DFT results

According to r²SCAN with HSE06 band edges, As substituting for Se in chalcopyrite CuBSe₂ (at the chemical potential limit most favorable to the defect) has a formation energy with Fermi level in mid gap of 0.38 eV.
According to r²SCAN with HSE06 band edges, Mg substituting for In in CuAu-type CuInS₂ (at the chemical potential limit most favorable to the defect) has a formation energy with Fermi level in mid gap of 0.31 eV.
At the r²SCAN+rVV10 with HSE06 band edges level, a Mg vacancy defect in MgHgSe₂ (space group P3m1, no. 156) (at the chemical potential limit most favorable to the defect) shows a formation energy with Fermi level in mid gap of 1.64 eV.
According to r²SCAN+rVV10 with HSE06 band edges, Br substituting for S in BaS₂ (space group C2/c, no. 15) (at the chemical potential limit most favorable to the defect) has a formation energy with Fermi level in mid gap of 1.42 eV.
According to r²SCAN with HSE06 band edges, Ba vacancy in BaSr2GaO4F (space group I4/mcm) (in the growth that favours it most) has a formation energy with Fermi level in mid gap of 0.07 eV.
According to r²SCAN with HSE06 band edges, F substituting for O in BaTi₂O₅ (space group Pnma, no. 62) (Wyckoff position 4c at (0.1, 0.25, 0.92), growth conditions giving the defect its lowest formation energy) (remark: further charges may be stable) has a formation energy with Fermi level in mid gap of -1.19 eV.
At the r²SCAN with HSE06 band edges level, Ni substituting for Ge in Be₂Ge₂As₃P (space group C2, no. 5) (at the chemical potential limit most favorable to the defect) shows a formation energy with Fermi level in mid gap of 1.53 eV.
At the r²SCAN with HSE06 band edges level, a P vacancy defect in CdSiAsP (space group I2₁2₁2₁, no. 24) (at the chemical potential limit most favorable to the defect) (remark: further charges may be stable) shows a formation energy with Fermi level in mid gap of 2.23 eV.